Simulation summary

ordered TlTa0.5Nb0.5O3 in P4/mmm, under uniaxial strain of +3% in the [110] direction by hybrid DFT (HSE06) (remark: doubtful: it includes the strain energy of another functional's geometry) => E(ε) − E(0) 6.732 meV per atom
LiLaNb2O7 in I-4m2 by SevenNet-l3i5 (machine-learned potential) => atomic volume 14 Å³/atom
Mg3PAs in Pmm2, -1.5% (010) biaxial strain by DFT (PBE) => computed lowest direct band-gap energy E_dir 1.068 eV
FeZnLuO4 in R3m by DFT (PBEsol) => electronic density of states near the Fermi level (within about 0.2 eV) 0.515 states/eV per atom, spin polarization near EF -83.14 %, largest atomic spin magnetic moment 2.552 μ_B
Fe3Mn in P-6m2 by DFT (PBEsol) => atomic volume 10 Å³/atom
VNb4TaN6 in P-6, under uniaxial strain of -1% in the [1-100] direction by DFT (r2SCAN) => atomic volume 11 Å³/atom
AlBN2 in P-4m2 by DFT (PBEsol) (remark: without LO-TO splitting) => top zone-centre optical mode 939 cm^-1
BiCuPCl in P3m1 by HSEsol => computed electronic band gap 1.2 eV
Ta3CN2 in Imm2, +2.25% shear strain between [001] and [100] by DFT (PBEsol) => mean nearest-neighbour distance 2.082 Å, shortest Ta nearest-neighbour distance 2.036 Å, longest Ta bond length in the first coordination shell 2.201 Å
ordered Mg0.25Cd0.5Hg0.25S in Amm2 by PET-MAD-S 1.6 (machine-learned potential) => atomic volume 25 Å³/atom
GaInAsBi in Pmm2 by DFT (PBEsol) => lowest zone-center optical phonon frequency (negative if imaginary) 29.68 cm^-1
AlPO4 in I-4, -2.25% (001) biaxial strain by GLLB-SC => computed lowest direct band-gap energy E_dir 10.43 eV